Simulation summary

cadmium zinc sulfide Cd6ZnS7 [P1, no. 1], Vac_S^0 (site 6 of 7), 28-atom cell, μ_i = μ_i(pure element) by DFT-PBE (remark: doubtful: it includes the strain energy of another functional's geometry) => E_form 2.20 eV
indium gallium aluminum arsenide InGaAlAs3 [Imm2, no. 44], (010) surface plane, 4.1 Å thick layer by PET-OMat-S (machine-learned potential) => surface energy σ 0.45 J m⁻²
ordered Cd0.5Zn0.5Te [R3m, no. 160] by hybrid DFT (HSE06) => theoretical largest E_g near the Fermi energy 1.536 eV, theoretical energy gap between occupied and unoccupied states 1.536 eV
1T-TiSe2 [P-3m1] by DFT-PBEsol => density of states within about 0.2 eV of the Fermi energy 0.319 states/eV per atom, average Fermi velocity 4.371 10⁵ m/s
platinum nickel silicide PtNi3Si4 [Pm, no. 6] by DFT (r2SCAN) => density of states within about 0.4 eV of the Fermi energy 0.270 states/eV per atom
NbW2CrP2 [P4mm], Mn substituting for Nb, 1 in 4 by DFT-PBE => a 3.158 angstrom, c-axis lattice parameter 8.580 angstrom, per-atom volume change ΔV/V_0 -2.411 %
Pb2HfZrO6 [P4mm] by PBEsol0 (remark: doubtful: it includes the strain energy of another functional's geometry) => mixing energy relative to PbHfO3 and PbZrO3 in the P4mm structure 0.744 meV atom⁻¹
intermetallic Pt2CuAl6 [I4/mmm, no. 139] by DFT (r2SCAN) => bulk modulus B_0 128 GPa
strontium niobium titanium oxide Sr3NbTi2O9 [P4/mmm, no. 123], La_Sr (site 1 of 2), sublattice concentration 1/6 by DFT-PBE => a 3.989 angstrom, c-axis lattice parameter 11.95 angstrom, ⟨d⟩ from the doped site to its 12 NNs 2.781 angstrom, per-atom volume change ΔV/V_0 0.025 %
B2 cesium bromide (110) surface, 6.0 Å thick layer by r²SCAN+D3(BJ) => ionisation energy 5.53 eV [experiment: CsBr (Pm-3m): ionisation energy = 7.29 eV (photoelectric threshold)]
WMoGeSi3 [Amm2, no. 38] by DFT-PBE => ΔE_f -0.30 eV per atom
SrFe2As2 [I4/mmm], (101) surface, 7.4 Å film by PW91 (remark: doubtful) => density of states within about 0.2 eV of the Fermi energy 0.832 states/eV per atom
ZnCd2Hg3S3Te3 (010) surface [Cm, no. 8], 19.5 Å thick layer by r²SCAN+rVV10 (remark: doubtful: it includes the strain energy of another functional's geometry) => surface energy σ 0.32 J m⁻²
In3GaTe2Se2 [P3m1] by HSE06@PBE => theoretical largest E_g near the Fermi energy 0.646 eV, theoretical energy gap between occupied and unoccupied states 0.646 eV
NiSi2 [Fm-3m], (110) surface, 11.5 Å film by DFT-PBEsol => work function Φ 4.68 eV [experiment: NiSi2 (Fm-3m): work function = 5.03 eV]
Ca3BN3 [P4/mmm], neutral N vacancy (5-fold site), 28-atom cell, from the pure elements by DFT-PBEsol (remark: doubtful: it includes the strain energy of another functional's geometry) => E_form 4.11 eV
titanium dioxide (10-11) surface [P3121, no. 152], 3.9 Å thick layer by LDA+U => surface energy σ 0.55 J m⁻² [experiment: TiO2 (rutile, P42/mnm): mean surface energy = 2.2 J/m² (anhydrous surface)]
silver copper sulfide (100) surface [Cmcm, no. 63], 5.8 Å thick layer by SevenNet-0 (machine-learned potential) => surface energy σ 0.21 J m⁻²
NbW2CN2 (11-20) surface [P-6m2, no. 187], 5.8 Å thick layer by DFT (LDA) => work function Φ 4.71 eV
zirconium molybdenum sulfide ZrMoS4 [P-6m2, no. 187], As_S (next to 3 Zr), sublattice concentration 1/16 by GFN1-xTB (tight binding) (remark: doubtful: it relaxed to a cell whose proportions differ from the given one's by over 8%) => density of states within about 0.4 eV of the Fermi energy 0.351 states/eV per atom
palladium ditelluride [Pa-3, no. 205], Cu_Pd, sublattice concentration 1/8 by DFT-PBE => a 6.676 angstrom, ⟨d⟩ from the doped site to its 6 NNs 2.754 angstrom, per-atom volume change ΔV/V_0 -0.106 %
intermetallic CuZnAl4 (100) surface [I422, no. 97], 12.4 Å thick layer by AM05 => surface energy σ 1.38 J m⁻²
α-Al2O3 [R-3c], P substituting for O, 1 in 24 by DFT-PBEsol => theoretical largest E_g near the Fermi energy 2.417 eV, theoretical energy gap between occupied and unoccupied states 0.731 eV [experiment: undoped Al2O3 (α, R-3c): band gap = 8.8 eV (300 K)]
Mo3WS8 [Imm2], neutral S vacancy (site 2 of 4), 24-atom cell, from the pure elements by PET-OMAD-S+D3(BJ) (machine-learned potential) => E_form 3.48 eV
Ge5SSe2Te2 [R3m], (11-20) surface, 6.0 Å film by DFT-PBEsol => surface energy σ 0.42 J m⁻²
beryllium zinc sulfide BeZn2S3 [P3m1, no. 156], (11-20) surface plane, 7.3 Å thick layer by DFT (r2SCAN) => ionisation energy 6.47 eV
m-zirconium dioxide (010) surface, 10.5 Å thick layer by DFT-PBEsol => CBM depth below vacuum 1.59 eV [experiment: ZrO2 (phase not stated): electron affinity = 2.07 eV]
YInScAlN4 (010) surface [Cm, no. 8], 8.8 Å thick layer by HSEsol => ionisation energy 4.82 eV
PtTe [R-3m], (11-20) surface, 7.9 Å film by DFT-PBE => mean distance to the closest neighbouring atom 2.606 angstrom, slab thickness d between the centres of the outermost atoms 6.254 angstrom, minimum atomic pair distance r_min 2.593 angstrom
alpha-Zr [P63/mmc], (11-20) surface, 4.8 Å film by MEAM (force field) => surface energy σ 2.54 J m⁻² [experiment: Zr (α (hcp), P63/mmc): mean surface energy = 1.9 J/m²]
Mg6SiSnGe [Imm2, no. 44] by DFT-PBE (remark: doubtful: it includes the strain energy of another functional's geometry) => mixing energy relative to Mg6SiGe2 and Mg6SiSn2 in the Immm structure 6.165 meV atom⁻¹
Si2GeO6 [C222, no. 21] by MACE-MPA-0 (machine-learned potential) (remark: doubtful: the cell and its end members may not have kept one structure) => mixing energy relative to SiO2 and GeO2 in the P6222 structure 4.014 meV atom⁻¹